trigonal BaO8Si2Sr2Zn (space group P-3m1), -0.75% biaxial strain in the (11-20) plane
functional: PET-OMat-S+D3(BJ) (machine-learned potential)
energy relative to the unstrained cell: 1.006 meV/atom
mean in-plane stress, positive in tension: -1.649 GPa

Cd2Si2P3Sb (space group C2)
functional: r2SCAN meta-GGA
hole mass (harmonic mean over directions): 0.217 m_e

Zn2TeSe (space group Cm)
functional: DFT (PBEsol)
volume: 29.8 Å³/atom

trigonal Au2LaP2Sr (space group P-3m1), -3.6% uniaxial strain along [11-20]
functional: HSE06 hybrid DFT
remark: without LO-TO splitting
highest zone-center phonon frequency: 276 cm-1